AlS (R3m) | r2SCAN+rVV10 | crystallographic density D<sub>x</sub>: 2.25 g/cc | E<sub>hull</sub> (compound itself excluded from the hull): 39 meV atom⁻¹ | E<sub>coh</sub>: 4.42 eV/atom
Na<sub>2</sub>SO<sub>4</sub>·H<sub>2</sub>O (P2<sub>1</sub>) | r2SCAN, of the electrons alone, at long wavelengths | refractive index (RI): 1.402 | birefringence: 0.026
Rb<sub>2</sub>MgSiSe<sub>4</sub> (C2) | r2SCAN+rVV10 | cell volume per atom: 31 Å³ per atom
CdZnS<sub>2</sub> (I-42d), no spin | DFT-r2SCAN | crystallographic density D<sub>x</sub>: 4.51 g/cc | E<sub>coh</sub>: 3.00 eV/atom